C7H8MnN4O3 in P-1 was studied in r2SCAN+rVV10, where its bulk modulus B0 equals 30 GPa.
Within DFT (r2SCAN), Ti5Sb3 in Pnma is found to have a magnetization M of 0.00 Bohr magnetons per atom.
palladium rhodium telluride (Pd2RhTe6) in P-31m was studied in r2SCAN+rVV10, where its maximum ρλ over the transport axes equals 25.7 ×10⁻¹⁶ Ω m².
Within r2SCAN+U, Y2NpO6 in P42/mnm is found to have an electric field gradient Vzz at Y of 6.76 ×10²¹ V/m² and a (Vxx − Vyy)/Vzz at the Y site of 0.42.
Within DFT (r2SCAN), TlV(SeO4)2 in C2/m is found to have an E_hull of 122 meV atom⁻¹, a crystal binding energy relative to isolated atoms of 4.05 eV/atom, a density of 4.79 g/cm³ and a spin-orbit-corrected formation energy per atom of -1.150 eV/atom.
Within DFT (r2SCAN), the Nb-V-Fe compound Nb6VFe in I4/mmm is found to have a V/N of 16.6 Å³/atom.
Within DFT (r2SCAN), CuRu2(P2O7)2 in P-1 is found to have a magnetisation μ0M of 0.14 T and a P(EF) of -100 %.
Within r2SCAN+rVV10, C10H12IN3O in P-1 is found to have a mh at 3° to [100] of 5.8 mₑ.